DFT results

YGeI (space group P3̄m1) by r2SCAN+rVV10 => ρ 5.43 g/cc, energy relative to competing phases 85 meV per atom, E_coh 4.41 eV/atom, DOS at the Fermi level 0.33 per eV per atom
SrRhSn₂ (space group Cmcm) by r2SCAN+rVV10 => ρ 7.40 g/cc, E_coh 4.39 eV/atom, DOS at the Fermi level 0.426 per eV per atom
Na7LiLu8S16 (space group R-3m) by HSE06 => ρ 5.00 g/cc, energy relative to competing phases 4 meV per atom
ThMg₂Si₂ (space group P4/mmm) by r²SCAN => ρ 5.41 g/cc, energy relative to competing phases -26 meV per atom, E_coh 4.19 eV/atom, DOS at the Fermi level 0.36 per eV per atom